Crystal & System & Method & Remark & XPS chemical shift of Hf 4f7/2 from the substrate component [eV] & ΔBE_initial(Hf 4f7/2) vs. substrate peak [eV] & Final-state term of ΔE$_B$(Hf 4f7/2) relative to the substrate peak [eV] \\
\hline
monoclinic HfO$_2$($\bar{1}$11) hydroxylated to 2.3 bridged and 2.3 terminal OH groups/nm² & surface Hf atom (bonded to 7 O, and to Br of the adsorbate; 2.2 Å below the adsorbate-free surface's top heavy atom; one of 2 alike) beside intact adsorbed SiBr4, areal coverage of 0.76 per square nanometer & r2SCAN ΔSCF on r2SCAN+rVV10 geometries & its lab check passed, but had no case like this; partly dissociated, with a bond stretched by over 18%; at best metastable, as a reacted form is lower; less sure for a transition metal in a compound & 0.15 & 0.13 & 0.02 \\